Formula & Method & Remark & log10 of the reaction probability per gas-surface collision at 300 °C \\
\hline
SiH2I2(a) → SiHI2(a) + H(a) on the Cu(111) facet & harmonic transition-state theory on r²SCAN+rVV10//rev-vdW-DF2 & the same calculation in rev-vdW-DF2 missed its lab check on barriers; the barrier may be far too high, as the path may not begin at the reactant's lowest pose; it probably has a faster way to split; only an estimate, as no saddle converged; a reactant or product has no intact minimum & 0.0 \\